[rev-vdW-DF2] dissociation of adsorbed SiClI into adsorbed SiI and Cl on the Co/Si-terminated CoSi(100) surface: Cl–Si distance in the transition state, breaking bond = 2.25 angstrom, magnitude of the imaginary vibrational wavenumber at the saddle point, slab kept rigid = 55 1/cm, transition-state net Bader charge of the adsorbate = -0.08 e, zero-point energy correction to the forward activation energy = 0.00 eV